Simulation summary

Formula  System  Functional  Remark  Result
ZrO2:Ga,Nb (6.25 and 6.25 cat%, respectively) in the monoclinic P21/c phase  fully relaxed, single Zr28Ga2Nb2O64 SQS  r2SCAN+rVV10  -  ⟨Z*⟩ of Ga 3.69 e; ⟨Z*⟩ of Zr 5.31 e; ⟨Z*⟩ of Nb 6.33 e; ⟨Z*⟩ of O -2.64 e
wurtzite AlN with Ga on 83.3% of the cation sites  stress-free, one quasi-random Ga40Al8N48 cell  r2SCAN+rVV10  -  mean basal-plane Born effective charge of Ga (⊥ c) 2.62 e; Z*_33(Ga), mean, with axis 3 along c 2.75 e; mean basal-plane Born effective charge of Al (⊥ c) 2.59 e; Z*_33(Al), mean, with axis 3 along c 2.72 e; mean basal-plane Born effective charge of N (⊥ c) -2.61 e; Z*_33(N), mean, with axis 3 along c -2.74 e
Mg/Hf co-substituted wurtzite GaN with cation-site fractions of 8.33% Mg and 8.33% Hf  fully relaxed, single Ga40Mg4Hf4N48 SQS  r2SCAN+rVV10  -  mean basal-plane Born effective charge of Ga (⊥ c) 2.66 e; Z*_33(Ga), mean, with axis 3 along c 2.79 e; mean basal-plane Born effective charge of Mg (⊥ c) 1.87 e; Z*_33(Mg), mean, with axis 3 along c 2.08 e; mean basal-plane Born effective charge of Hf (⊥ c) 3.50 e; Z*_33(Hf), mean, with axis 3 along c 4.02 e
GaN (wurtzite), Sc content 16.7% of cation sites  fully relaxed, single Ga40Sc8N48 SQS  r2SCAN+rVV10  -  mean basal-plane Born effective charge of Ga (⊥ c) 2.67 e; Z*_33(Ga), mean, with axis 3 along c 2.78 e; mean basal-plane Born effective charge of Sc (⊥ c) 3.01 e; Z*_33(Sc), mean, with axis 3 along c 3.28 e; mean basal-plane Born effective charge of N (⊥ c) -2.72 e; Z*_33(N), mean, with axis 3 along c -2.86 e
Ca/Ti co-substituted wurtzite GaN with cation-site fractions of 16.7% Ca and 16.7% Ti  fully relaxed, single Ga32Ca8Ti8N48 SQS  r2SCAN+rVV10  -  mean basal-plane Born effective charge of Ga (⊥ c) 2.76 e; Z*_33(Ga), mean, with axis 3 along c 2.84 e; mean basal-plane Born effective charge of Ca (⊥ c) 2.23 e; Z*_33(Ca), mean, with axis 3 along c 2.35 e; mean basal-plane Born effective charge of Ti (⊥ c) 3.47 e; Z*_33(Ti), mean, with axis 3 along c 3.71 e
GaN (wurtzite), Y content 8.33% of cation sites  film orientation (0001), +1% biaxial strain, Ga44Y4N48 simulation cell, one quasi-random structure  r2SCAN+rVV10  -  mean basal-plane Born effective charge of Ga (⊥ c) 2.67 e; Z*_33(Ga), mean, with axis 3 along c 2.78 e; mean basal-plane Born effective charge of Y (⊥ c) 3.19 e; Z*_33(Y), mean, with axis 3 along c 3.52 e; mean basal-plane Born effective charge of N (⊥ c) -2.71 e; Z*_33(N), mean, with axis 3 along c -2.84 e
GaN (wurtzite), Yb content 4.17% of cation sites  fully relaxed, single Ga46Yb2N48 SQS  r2SCAN+rVV10  -  mean basal-plane Born effective charge of Ga (⊥ c) 2.64 e; Z*_33(Ga), mean, with axis 3 along c 2.77 e; mean basal-plane Born effective charge of Yb (⊥ c) 2.91 e; Z*_33(Yb), mean, with axis 3 along c 3.20 e; mean basal-plane Born effective charge of N (⊥ c) -2.65 e; Z*_33(N), mean, with axis 3 along c -2.79 e
Be/Si co-substituted wurtzite GaN with cation-site fractions of 12.5% Be and 12.5% Si  fully relaxed, single Ga36Be6Si6N48 SQS  r2SCAN+rVV10  -  mean basal-plane Born effective charge of Ga (⊥ c) 2.62 e; Z*_33(Ga), mean, with axis 3 along c 2.76 e; mean basal-plane Born effective charge of Si (⊥ c) 3.15 e; Z*_33(Si), mean, with axis 3 along c 3.30 e; mean basal-plane Born effective charge of Be (⊥ c) 1.85 e; Z*_33(Be), mean, with axis 3 along c 1.91 e
GaN (wurtzite), Gd content 16.7% of cation sites  film orientation (0001), +2% biaxial strain, Ga40Gd8N48 simulation cell, one quasi-random structure  r2SCAN+rVV10  -  mean basal-plane Born effective charge of Ga (⊥ c) 2.72 e; Z*_33(Ga), mean, with axis 3 along c 2.79 e; mean basal-plane Born effective charge of Gd (⊥ c) 3.16 e; Z*_33(Gd), mean, with axis 3 along c 3.60 e; mean basal-plane Born effective charge of N (⊥ c) -2.79 e; Z*_33(N), mean, with axis 3 along c -2.92 e
wurtzite Ga0.75Sc0.25N with Lu on 12.5% of the cation sites  stress-free, one quasi-random Ga30Sc12Lu6N48 cell  r2SCAN+rVV10  -  mean basal-plane Born effective charge of Ga (⊥ c) 2.72 e; Z*_33(Ga), mean, with axis 3 along c 2.82 e; mean basal-plane Born effective charge of Lu (⊥ c) 2.83 e; Z*_33(Lu), mean, with axis 3 along c 3.27 e; mean basal-plane Born effective charge of Sc (⊥ c) 3.04 e; Z*_33(Sc), mean, with axis 3 along c 3.36 e
wurtzite GaN with In on 33.3% of the cation sites  (0001) film at -1% biaxial strain, one quasi-random Ga32In16N48 cell  r2SCAN+rVV10  -  mean basal-plane Born effective charge of Ga (⊥ c) 2.67 e; Z*_33(Ga), mean, with axis 3 along c 2.82 e; mean basal-plane Born effective charge of In (⊥ c) 2.78 e; Z*_33(In), mean, with axis 3 along c 2.95 e; mean basal-plane Born effective charge of N (⊥ c) -2.71 e; Z*_33(N), mean, with axis 3 along c -2.86 e
GaN (wurtzite), In content 33.3% of cation sites  fully relaxed, single Ga32In16N48 SQS  r2SCAN+rVV10  -  mean basal-plane Born effective charge of Ga (⊥ c) 2.69 e; Z*_33(Ga), mean, with axis 3 along c 2.82 e; mean basal-plane Born effective charge of In (⊥ c) 2.78 e; Z*_33(In), mean, with axis 3 along c 2.96 e; mean basal-plane Born effective charge of N (⊥ c) -2.72 e; Z*_33(N), mean, with axis 3 along c -2.86 e
GaN (wurtzite), Y content 33.3% of cation sites  fully relaxed, single Ga32Y16N48 SQS  r2SCAN+rVV10  -  mean basal-plane Born effective charge of Ga (⊥ c) 2.71 e; Z*_33(Ga), mean, with axis 3 along c 2.77 e; mean basal-plane Born effective charge of Y (⊥ c) 3.19 e; Z*_33(Y), mean, with axis 3 along c 3.44 e; mean basal-plane Born effective charge of N (⊥ c) -2.87 e; Z*_33(N), mean, with axis 3 along c -3.00 e
wurtzite GaN with Sc on 41.7% of the cation sites  stress-free, one quasi-random Ga28Sc20N48 cell  r2SCAN+rVV10  -  mean basal-plane Born effective charge of Ga (⊥ c) 2.74 e; Z*_33(Ga), mean, with axis 3 along c 2.83 e; mean basal-plane Born effective charge of Sc (⊥ c) 3.04 e; Z*_33(Sc), mean, with axis 3 along c 3.28 e; mean basal-plane Born effective charge of N (⊥ c) -2.87 e; Z*_33(N), mean, with axis 3 along c -3.02 e
Mg/Ti co-substituted wurtzite GaN with cation-site fractions of 16.7% Mg and 16.7% Ti  film orientation (0001), 0% biaxial strain, Ga32Mg8Ti8N48 simulation cell, one quasi-random structure  r2SCAN+rVV10  -  mean basal-plane Born effective charge of Ga (⊥ c) 2.73 e; Z*_33(Ga), mean, with axis 3 along c 2.84 e; mean basal-plane Born effective charge of Mg (⊥ c) 1.91 e; Z*_33(Mg), mean, with axis 3 along c 2.08 e; mean basal-plane Born effective charge of Ti (⊥ c) 3.51 e; Z*_33(Ti), mean, with axis 3 along c 3.79 e
Sr/Ge co-substituted wurtzite GaN with cation-site fractions of 12.5% Sr and 12.5% Ge  fully relaxed, single Ga36Sr6Ge6N48 SQS  r2SCAN+rVV10  -  mean basal-plane Born effective charge of Ga (⊥ c) 2.70 e; Z*_33(Ga), mean, with axis 3 along c 2.79 e; mean basal-plane Born effective charge of Ge (⊥ c) 3.13 e; Z*_33(Ge), mean, with axis 3 along c 3.19 e; mean basal-plane Born effective charge of Sr (⊥ c) 2.28 e; Z*_33(Sr), mean, with axis 3 along c 2.29 e
GaN (wurtzite), Fe content 8.33% of cation sites  fully relaxed, single Ga44Fe4N48 SQS  r2SCAN+rVV10  -  mean basal-plane Born effective charge of Ga (⊥ c) 2.67 e; Z*_33(Ga), mean, with axis 3 along c 2.80 e; mean basal-plane Born effective charge of Fe (⊥ c) 2.26 e; Z*_33(Fe), mean, with axis 3 along c 2.53 e; mean basal-plane Born effective charge of N (⊥ c) -2.63 e; Z*_33(N), mean, with axis 3 along c -2.77 e
Zn/W co-substituted wurtzite GaN with cation-site fractions of 12.5% Zn and 4.17% W  fully relaxed, single Ga40Zn6W2N48 SQS  r2SCAN+rVV10  -  mean basal-plane Born effective charge of Ga (⊥ c) 2.70 e; Z*_33(Ga), mean, with axis 3 along c 2.83 e; mean basal-plane Born effective charge of Zn (⊥ c) 1.93 e; Z*_33(Zn), mean, with axis 3 along c 2.07 e; mean basal-plane Born effective charge of W (⊥ c) 3.32 e; Z*_33(W), mean, with axis 3 along c 4.28 e
Li/Zr co-substituted wurtzite GaN with cation-site fractions of 12.5% Li and 25% Zr  fully relaxed, single Ga30Zr12Li6N48 SQS  r2SCAN+rVV10  -  mean basal-plane Born effective charge of Ga (⊥ c) 2.76 e; Z*_33(Ga), mean, with axis 3 along c 2.91 e; mean basal-plane Born effective charge of Li (⊥ c) 0.95 e; Z*_33(Li), mean, with axis 3 along c 1.04 e; mean basal-plane Born effective charge of Zr (⊥ c) 3.87 e; Z*_33(Zr), mean, with axis 3 along c 4.41 e
polar orthorhombic ZrO2 whose cation sites are 6.25% Ga and 6.25% Sc, with 3.12% of the O sites vacant to compensate  fully relaxed, single Zr28Ga2Sc2O62 SQS  r2SCAN+rVV10  the polar phase is strongly distorted  ⟨Z*⟩ of Ga 3.50 e; ⟨Z*⟩ of Zr 5.30 e; ⟨Z*⟩ of Sc 3.96 e; ⟨Z*⟩ of O -2.64 e
Ca/Si co-substituted wurtzite GaN with cation-site fractions of 16.7% Ca and 16.7% Si  film orientation (0001), -2% biaxial strain, Ga32Ca8Si8N48 simulation cell, one quasi-random structure  r2SCAN+rVV10  -  mean basal-plane Born effective charge of Ga (⊥ c) 2.65 e; Z*_33(Ga), mean, with axis 3 along c 2.78 e; mean basal-plane Born effective charge of Ca (⊥ c) 2.24 e; Z*_33(Ca), mean, with axis 3 along c 2.26 e; mean basal-plane Born effective charge of Si (⊥ c) 3.16 e; Z*_33(Si), mean, with axis 3 along c 3.28 e
GaN (wurtzite), B content 8.33% of cation sites  film orientation (0001), +1% biaxial strain, Ga44B4N48 simulation cell, one quasi-random structure  r2SCAN+rVV10  -  mean basal-plane Born effective charge of Ga (⊥ c) 2.64 e; Z*_33(Ga), mean, with axis 3 along c 2.77 e; mean basal-plane Born effective charge of B (⊥ c) 2.39 e; Z*_33(B), mean, with axis 3 along c 2.40 e; mean basal-plane Born effective charge of N (⊥ c) -2.62 e; Z*_33(N), mean, with axis 3 along c -2.74 e
wurtzite GaN with Sr on 8.33% of the cation sites and Si on 8.33% of the cation sites  stress-free, one quasi-random Ga40Sr4Si4N48 cell  r2SCAN+rVV10  -  mean basal-plane Born effective charge of Ga (⊥ c) 2.66 e; Z*_33(Ga), mean, with axis 3 along c 2.80 e; mean basal-plane Born effective charge of Sr (⊥ c) 2.30 e; Z*_33(Sr), mean, with axis 3 along c 2.40 e; mean basal-plane Born effective charge of Si (⊥ c) 3.19 e; Z*_33(Si), mean, with axis 3 along c 3.33 e
Ga+V co-substituted ZrO2 with the tetragonal P42/nmc structure (cation-site fractions: 6.25% Ga, 6.25% V)  fully relaxed, single Zr28Ga2V2O64 SQS  r2SCAN+rVV10  the tetragonal cell is distorted, and is tetragonal only on average  ⟨Z*⟩ of Ga 3.38 e; ⟨Z*⟩ of Zr 5.43 e; ⟨Z*⟩ of V 4.75 e; ⟨Z*⟩ of O -2.63 e
GaN (wurtzite), La content 8.33% of cation sites  film orientation (0001), -2% biaxial strain, Ga44La4N48 simulation cell, one quasi-random structure  r2SCAN+rVV10  -  mean basal-plane Born effective charge of Ga (⊥ c) 2.64 e; Z*_33(Ga), mean, with axis 3 along c 2.80 e; mean basal-plane Born effective charge of La (⊥ c) 3.92 e; Z*_33(La), mean, with axis 3 along c 4.09 e; mean basal-plane Born effective charge of N (⊥ c) -2.75 e; Z*_33(N), mean, with axis 3 along c -2.91 e
wurtzite GaN with Mg on 4.17% of the cation sites and Hf on 4.17% of the cation sites  stress-free, one quasi-random Ga44Mg2Hf2N48 cell  r2SCAN+rVV10  -  mean basal-plane Born effective charge of Ga (⊥ c) 2.65 e; Z*_33(Ga), mean, with axis 3 along c 2.78 e; mean basal-plane Born effective charge of Mg (⊥ c) 1.87 e; Z*_33(Mg), mean, with axis 3 along c 1.98 e; mean basal-plane Born effective charge of Hf (⊥ c) 3.38 e; Z*_33(Hf), mean, with axis 3 along c 3.90 e